Crystal  Symmetry  System  Method  Remark  Result  experiment
Fe$_4$SbAs  P4mm  -2.4% equibiaxial strain in (110)  PBEsol  -  density of states within about 0.2 eV of the Fermi energy 0.933 states/eV per atom; spin polarization near the Fermi level -41.36 %; largest atomic spin magnetic moment 2.403 Bohr magnetons; strain energy E$_s$ 13.55 meV per atom; ⟨σ$_∥$⟩ (tension positive) -6.481 GPa  -
Sb$_2$SeTe$_2$  -  atomically thin sheet  PBE  -  calculated E$_g$ (direct) 0.918 eV  -
ZrTiVN  P-6m2  -2% equibiaxial strain in (0001)  PBEsol  -  V/N 13.6 Å3/atom  -
body-centered tetragonal In  -  -  PBE+D3  -  density of states within about 0.2 eV of the Fermi energy 0.438 states/eV per atom; Fermi-surface average of v$_F$ 15.04 10⁵ m/s  -
CuCrTiTe$_4$  Ima2  -  MACE-MPA-0 (machine-learned potential)  doubtful; without LO-TO splitting  highest Γ-point phonon frequency 219 cm⁻¹  -
Hf2ZrO6  Immm  at 9 GPa  r2SCAN  -  lattice parameter a 3.536 Å; b 5.001 Å; lattice parameter c 10.61 Å; crystallographic density D$_x$ 9.634 g/cm³; average nearest-neighbor distance 2.159 Å; minimum distance from O to its nearest neighbors 2.156 Å  -
HfZr$_2$SiO$_8$  Cm  -  r2SCAN  -  calculated VBM–CBM gap 4.04 eV  -
Zr$_3$Co$_3$GeSi$_2$  P-62m  -  PBE  -  crystallographic density D$_x$ 7.072 g/cm³; average nearest-neighbor distance 2.541 Å; lattice parameter a 6.361 Å; lattice parameter c 3.882 Å; average of the 7 shortest interatomic distances from the Zr site 2.748 Å  -
Ba$_2$ZrTiO$_6$  P4/mmm  +2.4% equibiaxial strain in (001)  PBE  -  V/N 14.5 Å3/atom  -
TiNbCoAl$_3$  Amm2  -  PBE  -  density of states within about 0.2 eV of the Fermi energy 0.734 states/eV per atom; spin polarization near the Fermi level -12.54 %; largest atomic spin magnetic moment 0.736 Bohr magnetons  -
GaAlP2  P-4m2  +1.5% biaxial strain in the (001) plane  PBE  -  strain perpendicular to the (001) plane -1.369 %  -
Mg$_3$PAs  Cmme  -  r2SCAN  -  calculated E$_g$ (direct) 1.022 eV  -
Al$_4$As$_3$P  P3m1  -  PBEsol  -  E$_f$ -0.46 eV atom⁻¹  -
CuAl5  Amm2  -  AM05  -  density of states within about 0.2 eV of the Fermi energy 0.400 states/eV per atom  -
MnFe$_6$Pt  P4/mmm  uniaxial strain ∥ [110]: -1%  PBEsol  -  density of states within about 0.2 eV of the Fermi energy 1.104 states/eV per atom; spin polarization near the Fermi level 16.94 %; largest atomic spin magnetic moment 2.390 Bohr magnetons; strain energy E$_s$ 0.682 meV per atom; uniaxial stress (tension positive) -1.571 GPa  -
4H-Ge  -  +1.2% equibiaxial strain in (0001)  PBE  without LO-TO splitting  highest Γ-point phonon frequency 281 cm⁻¹  unstrained Ge (diamond, Fd-3m): highest zone-centre phonon 300.7 cm⁻¹ (single crystal, 298 K, Raman scattering)